TM gives Sc₂PbSnO₆ [R3̄] an electron effective mass m* of 0.86 m0.
DFT (PBEsol) gives LiC₂HO₂ [P1̄] (under uniaxial strain of +3% in the [100] direction, other dimensions fixed) (remark: without LO-TO splitting) a top zone-centre optical mode of 3084 1/cm.
r2SCAN meta-GGA predicts that Ac₄AsPH₄Br₂ [C2/m] has a highest zone-center phonon frequency of the computed cell of 997.5 1/cm and a ΔE_mix vs. P3̄m1 Ac₂PH₂Br and P3̄m1 Ac₂AsH₂Br of 1.261 meV atom⁻¹.
rev-vdW-DF2 predicts that rock-salt LaS has an electronic DOS in a window of about ±0.4 eV centered on the Fermi energy of 0.548 states/eV per atom.
r2SCAN meta-GGA predicts that BaSr3O4 [Pm-3m] (+2% biaxial strain in the (001) plane) has an energy difference ΔE with respect to the unstrained lattice of 7.761 meV atom⁻¹ and a direction-averaged in-plane stress σ_ip (positive for tension) of 3.223 GPa.
HSE06 hybrid DFT gives InAl₂As₂Bi [Pm] (at the lattice parameters of InAl₂As₂Sb) a computed band gap of 0.25 eV.
r²SCAN+D3(BJ) predicts that Zr3TiN [Pm-3m] has a formation energy of -0.80 eV per atom.
HSE06 hybrid DFT gives Pb₂SnSSe₂ [P3̄m1] a formation energy of -0.51 eV per atom.
vdW-DF-cx predicts that PtS₂Cl₂ [C2/m] (under uniaxial strain of +2.4% in the [010] direction, other dimensions fixed) has an energy difference ΔE with respect to the unstrained lattice of 4.716 meV atom⁻¹ and an axial stress under uniaxial loading (tensile positive) of 3.009 GPa.
DFT (PBEsol) gives Sc₂HfN₃ [I4/mmm] a lowest zone-centre optic mode frequency (negative when imaginary) of 179.5 1/cm.
DFT (PBEsol) gives Na2Pd3 [Immm] an electronic DOS in a window of about ±0.2 eV centered on the Fermi energy of 0.530 states/eV per atom.
r2SCAN meta-GGA predicts that ordered CaGa₂Se₃.₅S₀.₅ [Pm] (remark: doubtful) has a harmonic mean of the directional hole effective masses of 0.644 m0.
r2SCAN meta-GGA predicts that TiZr3Ga2 [Fmm2] has a cell volume per atom of 19.4 Å3/atom.
SevenNet-l3i5 (machine-learned potential) predicts that K2PF5 [I4mm] has a lowest zone-centre optic mode frequency (negative when imaginary) of 52.19 1/cm.
DFT (PBEsol) gives ordered Ba₀.₅Ca₀.₅CO₃ [P2₁/m] a formation energy of -2.36 eV per atom.
DFT (PBEsol) predicts that ordered Cd₀.₅Mg₀.₅O [P6₃/mmc] has a cell volume per atom of 15.7 Å3/atom.